At the HSEsol level, ZnGeAsP (I212121, #24) shows a net magnetization of 0.00 μ_B/atom.
At the HSEsol level, Ge5Te6 (C2/c, #15) shows a net magnetization of 0.00 μ_B/atom.
According to DFT-r2SCAN, Rb2Pt(CN)4 (Imma) has a net magnetization of 0.00 μ_B/atom.
At the DFT-r2SCAN level, ordered Hf0.5Zr4.5In (P4/mmm, #123) shows a net magnetization of 0.00 μ_B/atom.
According to DFT-r2SCAN, MnNi7 (Fm-3m) has a net magnetization of 1.07 μ_B/atom.
According to r2SCAN+rVV10, Ni5Ca (P6/mmm, #191) has a net magnetization of 0.43 μ_B/atom.
At the r2SCANh level, BeMgSi2As4 (I-4, #82) shows a net magnetization of 0.00 μ_B/atom.
According to DFT-r2SCAN, YCu3Te3 (R-3) has a net magnetization of 0.00 μ_B/atom.
According to r2SCANh, Ba3GeO4 (Pmn21, #31) has a net magnetization of 0.00 μ_B/atom.
At the DFT-r2SCAN level, spinel Co2MgO4 shows a net magnetization of 0.00 μ_B/atom.
At the DFT-r2SCAN level, CuRh2ErB (P4/mmm, #123) (remark: 4f moments left out) shows a net magnetization of 0.00 μ_B/atom.
At the r2SCAN+rVV10 level, IrTh3Te2 (P4/mmm, #123) (remark: the magnetic order is undecided) shows a net magnetization of 0.19 μ_B/atom.